DFT results

We ran r2SCAN on Zr segregant at the Σ3 (112)[1-10] STGB in bcc Mo (on a Mo site at a distance of 1.4 Å from the grain boundary plane, 1 solute atom per 0.73 nm² of boundary) (remark: this method missed its lab check) and found that its segregation energy ΔE_seg from a bulk Mo substitutional site (negative if bound) is 0.04 eV.
When the gas-phase reaction Fe(CO)4(OH2) → Fe(CO)3(OH2) + CO is calculated with PBE0-D3(BJ) (remark: this method missed its lab check; a ground state's spin is unsure), the bond dissociation enthalpy at 298 K is 98.7 kJ/mol and the entropy of reaction, ΔS_rxn (T = 298 K, P = 1 bar) is 191 J/(mol K).
We ran RPBE//rev-vdW-DF2 on CCHC(O)CHCCHC* dissociation into CCHCCHCO* and CHC* on Ru(0001) and found that its energy barrier for the surface reaction from the adsorbed initial state is 1.17 eV.
When the elementary step CHC(O)O* + * → CHCO* + O* on Cu(111) is calculated with RPBE//rev-vdW-DF2 (remark: not checked against measurements), the surface reaction energy ΔE, each adsorbate in its own cell is -0.04 eV.